DFT results

We ran GGA-PBEsol on TaNb3N4O4 (space group Cm) and found that its density is 5.999 g/cm³, its mean distance to the nearest neighbour is 1.938 Å, its lattice constant a is 13.02 Å, its lattice constant b is 3.852 Å, its lattice constant c is 6.718 Å and its β of the conventional cell is 107.7 °. We ran GGA-PBE on Ru3Ni2Si10 (space group Immm) and found that its density is 5.388 g/cm³, its mean distance to the nearest neighbour is 2.373 Å, its lattice constant a is 3.835 Å, its lattice constant b is 5.786 Å, its lattice constant c is 19.48 Å and its mean distance from Ru to its 8 nearest neighbours is 2.458 Å. When Au3NbSe2S2 (space group Cmm2) is calculated with GGA-PBE, the density is 6.824 g/cm³, the mean distance to the nearest neighbour is 2.460 Å, the lattice constant a is 8.377 Å, the lattice constant b is 8.710 Å, the lattice constant c is 6.042 Å and the mean distance from Se to its 4 nearest neighbours is 2.599 Å. When Co2Ni2GeSi3 (space group Pm) is calculated with GGA-PBEsol, the density is 6.831 g/cm³, the mean distance to the nearest neighbour is 2.269 Å, the lattice constant a is 5.212 Å, the lattice constant b is 3.173 Å, the lattice constant c is 5.764 Å and the β of the conventional cell is 90.07 °. We ran PBE+D3(BJ) on TaZrTe4 (space group P2/m) and found that its density is 8.120 g/cm³, its mean distance to the nearest neighbour is 2.817 Å, its lattice constant a is 6.509 Å, its lattice constant b is 3.748 Å, its lattice constant c is 6.561 Å and its β of the conventional cell is 90.05 °. We ran GGA-PBE on Ni8MgMn3Sn4 (space group Pm-3m) and found that its density is 8.352 g/cm³, its mean distance to the nearest neighbour is 2.610 Å, its lattice constant a is 6.086 Å, its mean distance from Mn to its 8 nearest neighbours is 2.619 Å and its mean distance from Mg to its 8 nearest neighbours is 2.686 Å. We ran GGA-PBEsol on Ti3Ni3Cd2Si (space group Amm2) and found that its density is 7.332 g/cm³, its mean distance to the nearest neighbour is 2.446 Å, its lattice constant a is 3.133 Å, its lattice constant b is 11.93 Å, its lattice constant c is 6.941 Å and its mean distance from Cd to its 12 nearest neighbours is 2.837 Å. We ran GGA-PBE on KNaLa2Ti4O12 (space group Imm2) and found that its density is 4.950 g/cm³, its mean distance to the nearest neighbour is 2.059 Å, its lattice constant a is 5.548 Å, its lattice constant b is 15.72 Å, its lattice constant c is 5.566 Å and its mean distance from K to its 12 nearest neighbours is 2.855 Å.